## 6H-SiC(0001) with a Tl overlayer
r2SCAN with HSE06 band edges results
remark: this method failed its lab check
Schottky barrier height for electrons: 0.79 eV
Schottky barrier height for holes: 2.12 eV

## CuS2(100) [Pa-3]/RbAlF4(001) [P4/mbm] stack
r2SCAN+rVV10 results
minimum distance across the interface d_min: 3.46 Å
potential step due to the interface dipole: 0.11 eV